DFT results

| crystal | case | functional | remark | result |
|---|---|---|---|---|
| reaction AlH3(N(CH3)3)* → AlH2(N(CH3)3)* + H* on Al-terminated Al3Ti(110) precovered with 6.4 I per nm² | 1.4 nm² of surface per periodic cell | r2SCAN+rVV10//rev-vdW-DF2 | the same calculation in rev-vdW-DF2 missed its lab check on clean surfaces' barriers; an adsorbed state may be short-lived; the layer has a lower arrangement that the search missed | reaction barrier measured from the adsorbed reactant 0.21 eV |
| reaction TiCpCl3* → Ti(cyclo[CCHCHCHCH])Cl3* + H* on Si-terminated C54-TiSi2(111) precovered with 3.7 N(CH3)2 per nm² | 1.36 nm² of surface per periodic cell | optB88-vdW//rev-vdW-DF2 | the same calculation in rev-vdW-DF2 missed its lab check on clean surfaces' barriers; the layer rearranges into a higher form than its reference, and a lower one may exist | reaction barrier measured from the adsorbed reactant 2.02 eV; transition-state energy referenced to the vapor-phase reactant 1.17 eV; transition-state energy relative to that on the clean surface, both referenced to the gas phase 0.84 eV |
| reaction Ni(tmeda)Cl2* → Ni(CH3N(CH3)CH2CHN(CH3)CH3)Cl2* + H* on Al/Ni-terminated NiAl(110) precovered with 7.3 CH3 per nm² | 1.64 nm² cell, tmeda: tetramethylethylenediamine | rev-vdW-DF2 | this method missed its lab check on clean surfaces' barriers | reaction barrier measured from the adsorbed reactant 2.87 eV; transition-state energy referenced to the vapor-phase reactant 1.75 eV; transition-state energy relative to that on the clean surface, both referenced to the gas phase 1.20 eV |
| *MoOCl<sub>3</sub> → *MoCl<sub>3</sub> + *O on Mo<sub>5</sub>Si<sub>3</sub>(110) (Si-terminated) | - | rev-vdW-DF2 | this method missed its lab check; a bond is so stretched that an adsorbate may be little more than its pieces; the barrier may be far too high, as the path may not begin at the reactant's lowest pose | reaction barrier measured from the adsorbed reactant 0.69 eV |